DFT-PBEsol gives ordered SnSe₁.₂₅S₀.₇₅ in P1, No. 1 a mean distance from Se to its 2 nearest neighbours of 2.546 Å.